DFT results

crystal; space group; observed; functional; result
CaGe(PO4)2; C2/c; -; r2SCAN; "density 3.63 g/cm³; energy above competing phases -6 meV/atom; cohesive energy 5.48 eV/atom"
Nowotny–Juza LiMgAs; -; -; r²SCAN+rVV10; "density 3.03 g/cm³; energy above competing phases -90 meV/atom; cohesive energy 3.05 eV/atom"
Fe4CoSiB2; No. 140; -; r2SCAN; "density 7.11 g/cm³; energy above competing phases 82 meV/atom; cohesive energy 5.28 eV/atom; states at Fermi level 0.73 per eV per atom"
Rb2SnO2; No. 19; -; r²SCAN+rVV10; "density 4.53 g/cm³; energy above competing phases -13 meV/atom; cohesive energy 3.73 eV/atom"
half-Heusler LiAlSi; -; -; r2SCAN; "density 1.98 g/cm³; energy above competing phases 152 meV/atom; cohesive energy 3.38 eV/atom"
Li4Mn3V3W2O16; Cm; -; r²SCAN+U; "density 5.33 g/cm³; energy above competing phases 60 meV/atom"
Sc3SeS2; No. 186; -; r2SCAN; "density 4.12 g/cm³; energy above competing phases 58 meV/atom; states at Fermi level 0.60 per eV per atom"
Sc5SbTe5; No. 12; -; r²SCAN+rVV10; "density 5.50 g/cm³; energy above competing phases 25 meV/atom; cohesive energy 4.68 eV/atom; states at Fermi level 0.41 per eV per atom"
ScTe; No. 225; ScTe (hexagonal, P63/mmc): density 5.65 g/cm³ (298 K); r²SCAN+rVV10; "density 5.70 g/cm³; energy above competing phases 76 meV/atom; cohesive energy 4.65 eV/atom; states at Fermi level 0.73 per eV per atom"
Ir3Si; No. 140; density 18.52 g/cm³ (SeTl type); r2SCAN; "density 18.32 g/cm³; energy above competing phases 28 meV/atom; cohesive energy 6.88 eV/atom; states at Fermi level 0.58 per eV per atom"
Bi6O8S; No. 148; -; r2SCAN; "density 8.37 g/cm³; energy above competing phases 26 meV/atom; cohesive energy 3.80 eV/atom"
La4Co; No. 141; -; r²SCAN+rVV10; "density 6.34 g/cm³; energy above competing phases -11 meV/atom; cohesive energy 4.40 eV/atom; states at Fermi level 1.17 per eV per atom"